{"formula": "Sn for Si in plane 1 (site 1, with 3 Ti, 2 Ge and 1 Si as neighbours) at a contact of amorphous Ti0.62(Si,Ge)0.38 on Si0.5Ge0.5, sample 3", "xc": "r2SCAN (our DFT code, on VASP's structure, k points: 4, spin orbit: False)", "segregation energy from the bulk [eV]": -0.37, "shift of the electron barrier [eV]": -0.06}
{"formula": "P for Si in plane 3 (site 1, with 1 Ge and 3 Si as neighbours) at a contact of amorphous Ti0.62(Si,Ge)0.38 on Si0.5Ge0.5, sample 2", "xc": "r2SCAN (VASP, unrelaxed, k points: 4)", "segregation energy from the bulk [eV]": -0.62, "shift of the electron barrier [eV]": -0.512}
{"formula": "B_Si defect at film site 10 of Si/a-Ti0.50Si0.50 interface sample 17 (coordination environment: 6 Ti, 1 Si)", "xc": "r2SCAN (our DFT code, on VASP's structure)", "segregation energy from the bulk [eV]": -0.68, "shift of the electron barrier [eV]": 0.01}
{"formula": "Al substituting for Si in atomic plane 2 of the interface between amorphous Ti0.50(Si,Ge)0.50 and Si0.5Ge0.5 (site 2, coordinated by 2 Ge and 2 Si, sample 3)", "xc": "HSE06 with spin–orbit coupling", "segregation energy from the bulk [eV]": -0.79, "shift of the electron barrier [eV]": 0.200}
{"formula": "tin interstitial at site 1 (1 Ti and 8 Si neighbours) in an amorphous Ti0.50Si0.50 contact layer on silicon (sample 1)", "xc": "HSE06 with spin–orbit coupling", "segregation energy from the bulk [eV]": 0, "shift of the electron barrier [eV]": -0.002}
{"formula": "Ga substituting for Si in atomic plane 2 of the interface between amorphous Ti0.50(Si,Ge)0.50 and Si0.5Ge0.5 (site 2, coordinated by 2 Ge and 2 Si, sample 3)", "xc": "HSE06 with spin–orbit coupling", "segregation energy from the bulk [eV]": -0.68, "shift of the electron barrier [eV]": 0.170}
{"formula": "B for Si in plane 3 (site 1, with 1 Ge and 3 Si as neighbours) at a contact of amorphous Ti0.50(Si,Ge)0.50 on Si0.5Ge0.5, sample 13", "xc": "r2SCAN (our DFT code, on VASP's structure)", "segregation energy from the bulk [eV]": -0.22, "shift of the electron barrier [eV]": 0.240}
{"formula": "arsenic interstitial at site 3 (2 Ti and 6 Si neighbours) in an amorphous Ti0.50Si0.50 contact layer on silicon (sample 6)", "xc": "r2SCAN (VASP, relaxed, k points: 4)", "segregation energy from the bulk [eV]": 0.37, "shift of the electron barrier [eV]": 0.071, "volume added by the dopant [Å³]": 15.4}
{"formula": "As_Si at film site 3 (coordinated by 7 Ti and 2 Si) of the a-Ti0.50(Si,Ge)0.50/Si0.5Ge0.5 contact (sample 2)", "xc": "HSE06 with spin–orbit coupling", "segregation energy from the bulk [eV]": -1.05, "shift of the electron barrier [eV]": 0.038}
{"formula": "In_Si defect at film site 1 of Si/a-Ti0.50Si0.50 interface sample 3 (coordination environment: 4 Ti, 3 Si)", "xc": "r2SCAN (VASP, relaxed, cutoff ev: 420, datasets: semicore, spin orbit: False)", "segregation energy from the bulk [eV]": -0.63, "shift of the electron barrier [eV]": 0.066, "volume added by the dopant [Å³]": 7.02}
{"formula": "Sb_Si defect at film site 1 of Si/a-Ti0.50Si0.50 interface sample 10 (coordination environment: 1 Ti, 3 Si)", "xc": "r2SCAN (our DFT code, unrelaxed, k points: 4, spin orbit: False)", "segregation energy from the bulk [eV]": -0.69, "shift of the electron barrier [eV]": -0.199}
{"formula": "Sn for Si in plane 3 (site 1, with 4 Si as neighbours) at a contact of amorphous Mo0.33Si0.67 on Si, sample 3", "xc": "r2SCAN (VASP, relaxed, force limit: 0.01, spin orbit: False)", "segregation energy from the bulk [eV]": 0.15, "shift of the electron barrier [eV]": -0.091, "volume added by the dopant [Å³]": 5.97}